{"formula": "LaSnSbO6", "sg": "P312", "xc": "r²SCAN", "stiffness matrix element C11 [GPa]": 261, "stiffness matrix element C12 [GPa]": 129, "stiffness matrix element C13 [GPa]": 93.8, "stiffness matrix element C33 [GPa]": 162, "stiffness matrix element C44 [GPa]": 59.6, "stiffness matrix element C15 [GPa]": 21.3}